DFT results

Task: estimate the DFT-r2SCAN result for Y₂ScRu [Pnma].
Answer: electrons per atom (filled shells, Y 4d) 2.0, band centre from the Fermi level (filled shells, Y 4d) -1.68 eV, electrons per atom (filled shells, Sc 3d) 1.7, band centre from the Fermi level (filled shells, Sc 3d) -1.61 eV, electrons per atom (filled shells, Ru 4d) 7.6 and band centre from the Fermi level (filled shells, Ru 4d) -2.20 eV

Task: estimate the r2SCAN+U result for NiFePa2O8 [I-4].
Answer: net magnetic moment 0.2 μB/atom

Task: estimate the r2SCAN+U result for double perovskite La₂FeCrO₆ [P2₁/c].
Answer: elastic constant (C46) 2.2 GPa

Q: What does r2SCAN+U give for Li₃FeHP₂O₈ [P1̄]?
A: The mean Bader charge (Li) is 0.91 e, the mean Bader charge (Fe) is 1.54 e, the mean Bader charge (H) is 0.65 e, the mean Bader charge (P) is 3.87 e and the mean Bader charge (O) is -1.58 e.

Task: estimate the r2SCAN+U result for BaYMn2O6 [C2/m].
Answer: shear modulus 79.7 GPa, Young's modulus 206 GPa, Poisson ratio 0.29, density 6.18 g/cm³, hydrostatic bulk modulus 166 GPa and universal anisotropy index 0.45

Task: estimate the r2SCAN+U result for Li₄Mn₃Fe₃Sb₂O₁₆ [P1].
Answer: magnetisation 0.12 T

Q: What does r2SCAN+U shifted to the HSE06 gap give for Ba2NbVO6 [I4/mmm]?
A: The refractive index at long wavelengths is 2.25, the electronic permittivity is 5.08, the refractive index at 589 nm is 2.35, the birefringence at long wavelengths is 0.015, the birefringence at 589 nm is 0.010 and the onset of direct absorption at 1 per μm is 3.64 eV.

Task: estimate the DFT-r2SCAN result for Hf₃Pd₁₂Zn [P4/mmm].
Answer: unscreened plasma energy of free electrons 3.36 eV, least unscreened plasma energy over polarisations 2.33 eV, lowest plasmon 9.54 eV, sunlight absorbed by an opaque piece 46 %, daylight through a 10 nm film 10 % and width of hyperbolic range 0.00 eV